Calculated properties

Within r2SCAN, a (13̄1) slab of C₁₆RuTa₈Ti₇ (#2) is found to have a work function of 3.8 eV. A (110) slab of TaTi₄V (#12) was studied in r2SCAN, where its work function equals 3.6 eV. A (103) slab of Cu₂Si₂Tm (#139) was studied in r2SCAN, where its work function equals 4.3 eV. Within r2SCAN, a (010) slab of BaO₉Ru₃ (#11) is found to have a work function of 5.7 eV. Within r2SCAN, a (011̄8) slab of N₂ScTi₂ (#166) is found to have a work function of 2.9 eV. A (310) slab of IrTa₄ (#87) was studied in r2SCAN, where its work function equals 4.6 eV. A (041) slab of OPtY₃ (#63) was studied in r²SCAN+rVV10, where its work function equals 3.3 eV. Within r2SCAN, a (101̄1) slab of HfNi₂Sb (#194) (no spin) is found to have a work function of 4.0 eV.